First-principles data

ordered Cd$_{0.8}$Zn$_{0.2}$S$_{0.2}$Te$_{0.8}$ (Cm), As$_\text{Te}$ defect (site 2 of 4), site fraction 1/12 by GGA-PBEsol → energy of substitution 1.4 eV
monoclinic NbTe$_{2}$ (C2/m), Cd$_\text{Nb}$ defect (site 2 of 2), site fraction 1/9 by optB88-vdW (remark: doubtful: it includes the strain energy of another functional's geometry) → energy of substitution 1.6 eV
In4Ga4SeTe7 (Pm), Si substituting for Ga (site 2 of 4), 1 in 8 by rVV10 (remark: doubtful) → energy of substitution 1.4 eV
NbReS4 (P-1), Ta substituting for Nb, 1 in 6 by rev-vdW-DF2 (remark: doubtful: it includes the strain energy of another functional's geometry) → energy of substitution -0.2 eV
Cu$_{2}$CdSnS$_{3}$Se (Cm), Bi$_\text{Sn}$ defect, site fraction 1/4 by PET-OMat-S+D3(BJ) (machine-learned potential) → energy of substitution 1.1 eV
Tl$_{2}$ZnSnSe$_{4}$ (I$\bar{4}$2m), Cd$_\text{Zn}$ defect, site fraction 1/4 by HSE (remark: doubtful: it includes the strain energy of another functional's geometry) → energy of substitution 0.2 eV
Ca$_{2}$Ag$_{5}$Zn$_{5}$ (Pmmm), Y$_\text{Ca}$ defect (next to 10 Ag and 8 Zn), site fraction 1/4 by vdW-DF2 (remark: doubtful: it includes the strain energy of another functional's geometry) → energy of substitution 0.4 eV
YB6 (Pm-3m), Ir substituting for Y, 1 in 4 by optB88-vdW (remark: doubtful: it includes the strain energy of another functional's geometry) → energy of substitution 5.0 eV
Ag$_{3}$In$_{4}$Sn (P3m1), Pb$_\text{In}$ defect (next to 3 Ag and 9 In), site fraction 1/16 by LDA (remark: doubtful: it includes the strain energy of another functional's geometry) → energy of substitution 0.3 eV
KLaFe$_{2}$O$_{6}$ (P4/mmm), Zn$_\text{Fe}$ defect, site fraction 1/8 by MS0 (remark: doubtful: it includes the strain energy of another functional's geometry) → energy of substitution 1.0 eV
Mg6TiO8 (Fm-3m), Ga substituting for Mg, 1 in 24 by r²SCAN (remark: doubtful) → energy of substitution 4.0 eV
Fe$_{7}$B$_{3}$ (P6$_{3}$mc), P$_\text{B}$ defect, site fraction 1/12 by MACE-MPA-0 (machine-learned potential) → energy of substitution 0.0 eV
Ta$_{3}$C$_{2}$ (R$\bar{3}$m), Sc$_\text{Ta}$ defect (6-fold site), site fraction 1/21 by HSE → energy of substitution -0.7 eV
Ta$_{4}$Al$_{2}$CN (P$\bar{3}$m1), P$_\text{N}$ defect, site fraction 1/4 by WC (remark: doubtful: it includes the strain energy of another functional's geometry) → energy of substitution 3.3 eV
K4PdP2S8 (P-1), Te substituting for S (site 4 of 4), 1 in 16 by WC (remark: doubtful: it includes the strain energy of another functional's geometry) → energy of substitution 1.0 eV
TiPtSe4, In substituting for Ti in a sheet, 1 in 6 by vdW-DF3-opt1 (remark: doubtful: it includes the strain energy of another functional's geometry) → energy of substitution 3.1 eV
Heusler Co$_{2}$FeSi, Pd$_\text{Fe}$ defect, site fraction 1/8 by GGA-PBEsol → energy of substitution 0.3 eV
SrLa$_{2}$Ag$_{2}$Al$_{7}$ (C2/m), In$_\text{Ag}$ defect, site fraction 1/6 by r²SCAN → energy of substitution 0.2 eV
Cu$_{2}$HgSiSTe$_{3}$ (Cm), Ga$_\text{Hg}$ defect, site fraction 1/4 by r2SCAN+SOC (remark: doubtful: it includes the strain energy of another functional's geometry) → energy of substitution 0.3 eV
ZrMoN$_{2}$ (P$\bar{6}$m2), P$_\text{N}$ defect (next to 3 Mo and 2 Zr), site fraction 1/16 by GGA-PBEsol → energy of substitution 1.6 eV
ordered Cd$_{0.5}$Zn$_{0.5}$Te (R3m), Cu$_\text{Zn}$ defect, site fraction 1/7 by PET-OMat-S (machine-learned potential) → energy of substitution 0.9 eV
V$_{2}$AlC MAX phase, O$_\text{C}$ defect, site fraction 1/8 by r²SCAN → energy of substitution -1.9 eV
Ca$_{2}$Cu$_{3}$O$_{5}$ (Cmmm), Ba$_\text{Ca}$ defect, site fraction 1/8 by r²SCAN → energy of substitution 1.1 eV
Zr$_{3}$PdCu$_{2}$Al$_{3}$ (P$\bar{6}$2m), Au$_\text{Cu}$ defect, site fraction 1/12 by r²SCAN → energy of substitution -0.7 eV